Calculated properties

GGA-PBE predicts that monoclinic ZrSiN2O in Cm, #8 has a me* of 1.28 m0.